First-principles data

A neutral C interstitial in TaNb3C2N2 (P-6m2) (32-atom cell) was studied in r2SCAN, where its maximum host-atom displacement Δr_max equals 0.374 Å.
Within r2SCAN, neutral interstitial hydrogen (H_i) in KBaCoH6 (F-43m) (36-atom cell) is found to have a maximum host-atom displacement Δr_max of 0.436 Å.
Neutral nitrogen at an interstitial site (N_i) in ZnGaBi (F-43m) (24-atom cell) was studied in r2SCAN, where its maximum host-atom displacement Δr_max equals 0.941 Å.
Within r2SCAN, a neutral O vacancy (site 2 of 3) in NiTl2PbO6 (C2) (30-atom cell) is found to have a maximum host-atom displacement Δr_max of 1.469 Å.
A neutral H interstitial in Sn2GeS2Se4 (P3m1) (36-atom cell) was studied in r²SCAN+D3(BJ), where its maximum host-atom displacement Δr_max equals 0.540 Å.
Within r2SCAN, neutral hydrogen at an interstitial site (H_i) in PdAu (C2/m) (36-atom cell) is found to have a maximum host-atom displacement Δr_max of 0.072 Å.
Within PBEsol, neutral interstitial francium (Fr_i) in FrAgS (Cmcm) (24-atom cell) is found to have a maximum host-atom displacement Δr_max of 0.765 Å.
Within r2SCAN, neutral hydrogen at an interstitial site (H_i) in Ba2AlNbO6 (P4/mmm) (30-atom cell) is found to have a maximum host-atom displacement Δr_max of 0.506 Å.
Within r2SCAN, a neutral Ir interstitial in Mg2IrInO6 (R3) (40-atom cell) (remark: not the ground state) is found to have a maximum host-atom displacement Δr_max of 0.519 Å.
Within r2SCAN, neutral hydrogen at an interstitial site (H_i) in Y6ScGaN8 (R-3m) (48-atom cell) is found to have a maximum host-atom displacement Δr_max of 0.174 Å.
Within r2SCAN, a neutral S interstitial in Sc6S5 (C2/m) (33-atom cell) is found to have a maximum host-atom displacement Δr_max of 0.023 Å.
Neutral interstitial iodine (I_i) in SrFeO6I (P312) (27-atom cell) was studied in HSE06 (remark: not the ground state), where its maximum host-atom displacement Δr_max equals 0.412 Å.
Neutral cobalt on the germanium site (Co_Ge) (9-fold site) in La2CoGe2 (C2/m) (30-atom cell) was studied in r2SCAN, where its maximum host-atom displacement Δr_max equals 0.233 Å.
Neutral oxygen at an interstitial site (O_i) in ZnAl (P4/nmm) (32-atom cell) was studied in r2SCAN, where its maximum host-atom displacement Δr_max equals 0.137 Å.
Within r2SCAN, neutral interstitial strontium (Sr_i) in SrMgPd2Ga (I-4m2) (25-atom cell) is found to have a maximum host-atom displacement Δr_max of 2.638 Å.
Within PBEsol, neutral interstitial magnesium (Mg_i) in Mg3MnN3 (P-3) (42-atom cell) is found to have a maximum host-atom displacement Δr_max of 0.357 Å.